Calculated properties

| formula | space group | method | remark | m_h* (harmonic average over directions) [m_0] |
|---|---|---|---|---|
| orthorhombic O5RbSr2Ta | Immm | DFT-r2SCAN | doubtful | 2.778 |
| orthorhombic InN6Sc2Y3 | Pmm2 | EV93 | - | 0.434 |
| rhombohedral Ga2LaO6Y | R32 | WC | doubtful | 1.165 |
| monoclinic Li6O8SbV | P2 | DFT-PBEsol | doubtful | 1.751 |